DFT results

| crystal | system | theory | remark | result |
|---|---|---|---|---|
| Ir(111)-(2×2) with 0.25 ML of O in fcc sites | surface Ir atom (bonded to O and 9 Ir, and to Ga of the adsorbate; 1.2 Å below the adsorbate-free surface's top heavy atom; one of 3 alike) beside reacted GaMe3 (split into CH3Ga (on Ir) and 2 × CH3 (on Ir)), 0.98 nm⁻² coverage | r2SCAN ΔSCF on r2SCAN+rVV10 geometries | its lab check passed, but had no case like this; other products may be lower | Ir 4f7/2 core-level binding energy relative to E_F (calibrated against one experimental peak) 60.67 eV; Ir 4f7/2 CLS relative to the substrate component -0.13 eV; Ir 4f7/2 initial-state shift vs. the substrate line -0.24 eV; final-state contribution to the Ir 4f7/2 core-level shift relative to the substrate peak 0.11 eV |
| amorphous phase of In-Ga-Zn-O with 4:2:3 cation stoichiometry | O atom (bonded to 2 In, 1 Ga and 1 Zn at 1.90 to 2.17 Å), undefected host, quenched structure no. 1 | r2SCAN with semicore states | such values missed their lab check; a learned potential made the glass | oxygen-17 quadrupolar coupling C_Q 1.69 MHz |